First-principles data

At the RPBE//rev-vdW-DF2 level, MoOCl3 on the (110) surface of molybdenum precovered with 23.2 boron atoms per nm² (1.12 nm² cell) (remark: the same calculation in rev-vdW-DF2 missed its lab check on clean surfaces; an adsorbed state may be short-lived; it may split as it lands) shows a ΔΔE_ads vs. clean surface (positive = weaker binding) of 1.59 eV.

At the r2SCAN+rVV10//rev-vdW-DF2 level, Rh(C2H4)2(acac) adsorbed on Rh(211) precovered with 11.2 B per nm² (1.78 nm² cell, acac: acetylacetonate) (remark: the same calculation in rev-vdW-DF2 missed its lab check on clean surfaces; the slab's lower magnetic state isn't used; it binds differently on the clean surface) shows a ΔΔE_ads vs. clean surface (positive = weaker binding) of 0.09 eV.

According to rev-vdW-DF2, Ru(dmbd)(CO)3 adsorbed on Ru(0001) precovered with 7.5 O per nm² (1.59 nm² cell, dmbd: 2,3-dimethylbutadiene) (remark: this method missed its lab check on clean surfaces; an adsorbed state may be short-lived; a ligand is bound by another atom than usual) has a ΔΔE_ads vs. clean surface (positive = weaker binding) of 1.32 eV.